{"formula": "dried amorphous SiO2, with strained, exposed Si and 1.4 free OH per nm²", "case": "C atom (in C6H16NSi; bonded to H, N and 2 C; one of 2 alike) of reacted SiH3(NiPr2) (split into C6H16NSi (on O) and H (on Si)), coverage 0.69 per nm²", "xc": "r2SCAN ΔSCF on r2SCAN+rVV10 geometries", "remark": "its lab check passed, but had no case like this; one small patch, and a learned potential made the glass; the surface is metastable, as it has a lower form; other products may be lower", "C 1s core-electron binding energy (CEBE) from the adsorbate-free substrate's vacuum level on a scale anchored to one measured line [eV]": 291.20}